DFT-r2SCAN run on CsRbIn2As2O in Cm, No. 8 finished: average distance from Cs to its 2 nearest neighbors = 3.309 Å, average distance from Rb to its 2 nearest neighbors = 3.048 Å
MACE-MPA-0 (machine-learned potential) run on Nb2CrRu in P4/mmm, No. 123 finished: V/N = 15.4 Å³/atom
DFT-r2SCAN run on Nb5Si3 in Fmmm, No. 69, point defect Sb_{Si} (site 3 of 3), 1/12 substitution finished: mean density of states in a window of roughly ±0.4 eV centred on EF = 0.435 states/eV per atom
N12 run on Ba2IrCuO6 in I4/m, No. 87 (remark: doubtful) finished: net magnetization = 0.34 μ_B/atom
r2SCAN+SOC run on Rh5Pt2 in I4/mmm, No. 139, neutral point defect v_{Rh} (site 3 of 3), cell size N_atoms = 35 finished: mean density of states in a window of roughly ±0.4 eV centred on EF = 1.371 states/eV per atom
BEEF-vdW run on Ca2Cu2PAs in P-6m2, (11-20) surface, 4.1 Å film finished: E_surf = 0.93 J m-2
DFT (LDA) run on Ru2CoAl3 in Fmmm, No. 69, point defect Pt_{Al} (next to 2 Co and 6 Ru), 1/12 substitution finished: mean density of states in a window of roughly ±0.4 eV centred on EF = 0.672 states/eV per atom
DD-r2SCANH run on CuSiO3 in Pmma, No. 51 (remark: not the ground state) finished: computed energy of the lowest unoccupied state relative to the highest occupied state = 5.493 eV, maximum local spin moment = 0.810 μB
DFT-r2SCAN run on NbZnGa(1 0 0) surface in P4/nmm, No. 129, 7.3 Å thick finished: computed bandgap energy = 0.00 eV
v2-sregTM run on delta-Pd2Al3 in P-3m1, (10-10) surface, 7.3 Å film finished: work function φ = 4.58 eV
PET-OMAD-S (machine-learned potential) run on Ca3Cu3AsPSb in P-62c, No. 190 finished: incompressibility = 72 GPa
DFT-HSE06 run on TaNi2Al3 in P4/mmm finished: mean density of states in a window of roughly ±0.2 eV centred on EF = 0.277 states/eV per atom
DFT-PBEsol run on La2NiZnO6 in C2/m, No. 12, neutral point defect v_{Ni}, cell size N_atoms = 40 (remark: doubtful: the moment doesn't fit the electron count, so bands are partly filled on this k-mesh) finished: total spin moment ms of the cell = 1.553 μB, maximum local spin moment = 0.220 μB
DFT-PBEsol run on Al11RhO18 in P-1, far pair finished: pair interaction energy (negative = attractive) = -0.044 eV
DFT-PBEsol run on hcp Ru in P63/mmc, Gd substituting for Ru, 1 in 36 finished: mean density of states in a window of roughly ±0.4 eV centred on EF = 0.855 states/eV per atom, electron spin polarization in an energy window around EF = -0.20 %, total spin moment ms of the cell = 6.877 μB, maximum local spin moment = 6.884 μB
DFT-r2SCAN run on Sc6S5 in C2/m, No. 12, neutral point defect S_{i}, supercell size: 33 atoms, chemical potential limit: S-rich finished: defect formation energy = -4.01 eV
DFT-PBEsol run on ZrInSb2 in Amm2, No. 38 finished: mean density of states in a window of roughly ±0.2 eV centred on EF = 0.333 states/eV per atom, mean Fermi speed = 6.672 10⁵ m/s, VRH shear modulus G = 40.76 GPa, E_VRH = 104.7 GPa, isotropic Poisson ratio (VRH) = 0.284, longitudinal wave velocity of the polycrystalline aggregate = 4.185 km/s
DFT-HSE06 run on LaNiN in P42/mmc, No. 131 finished: elastic stiffness coefficient c33 = 212.0 GPa, elastic stiffness coefficient c44 = 38.02 GPa, isotropic Poisson ratio (VRH) = 0.328
DFT-HSE06 run on Cr3Al in Pm-3n, No. 223, point defect In_{Al}, with 12.5% indium finished: mean density of states in a window of roughly ±0.4 eV centred on EF = 0.515 states/eV per atom
DFT-r2SCAN run on Cs2CeIBr5 in Cm finished: V/N = 40.2 Å³/atom
DFT-HSE06 run on Mg2CdSe3 in Cc, No. 9, point defect As_{Se} (site 3 of 3), with 16.7% arsenic (remark: doubtful) finished: computed width of the largest electronic gap close to EF = 0.926 eV, total spin moment ms of the cell = 1 μB, maximum local spin moment = 0.458 μB
DFT-HSE06 run on LaScAl2 in Fm-3m, No. 225, neutral point defect Sc_{Al}, cell size N_atoms = 32 finished: mean density of states in a window of roughly ±0.4 eV centred on EF = 0.430 states/eV per atom
DFT-HSE06 run on Co2ZrSi2 in I4/mmm, Zn substituting for Co, 1 in 10 finished: energy of substitution = 1.55 eV
r2SCAN+D3(BJ) run on 1T-VS2 in P-3m1, Pb substituting for V, 1 in 9 finished: mean density of states in a window of roughly ±0.4 eV centred on EF = 0.446 states/eV per atom, electron spin polarization in an energy window around EF = 72.61 %, total spin moment ms of the cell = 7.886 μB, maximum local spin moment = 1.357 μB
DFT-r2SCAN run on Hf2ZrNi in P4/mmm, No. 123, point defect Ta_{Hf}, 1/16 substitution (remark: doubtful) finished: average distance from the impurity site to the 4 nearest atoms = 2.641 Å
DFT-PBEsol run on WPd3Cu2 in P4/mmm, No. 123 finished: V/N = 13.6 Å³/atom
DFT-r2SCAN run on Cd3ZnS4 in R3m, neutral Cd vacancy (site 1 of 3), 32-atom cell (remark: doubtful: the moment doesn't fit the electron count, so bands are partly filled on this k-mesh) finished: total spin moment ms of the cell = 1.629 μB, maximum local spin moment = 0.382 μB
vdW-DF3-opt2 run on CdSiP2 in I-42d, No. 122, point defect Ga_{Si}, 1/8 substitution (remark: doubtful: it includes the strain energy of another functional's geometry) finished: energy of substitution = 0.71 eV
DFT-r2SCAN run on Nb2MoSe6 in C2/m, sheet, 1 layer finished: work function φ = 5.42 eV
PET-OMat-S (machine-learned potential) run on Cd7HgS6Te2 in P3m1, neutral Cd interstitial, 48-atom cell, from the pure elements finished: defect formation energy = 1.32 eV
DFT-r2SCAN run on HgZn3S3Te in R3m, No. 160, neutral point defect v_{S} (site 1 of 3), cell size N_atoms = 32 (remark: doubtful: the moment doesn't fit the electron count, so bands are partly filled on this k-mesh) finished: total spin moment ms of the cell = 1.343 μB, maximum local spin moment = 0.100 μB
MACE-MPA-0 (machine-learned potential) run on ScHfTaO6 in P42nm, No. 102 finished: lowest optical phonon frequency at Γ (imaginary shown as negative) = 65.49 cm^-1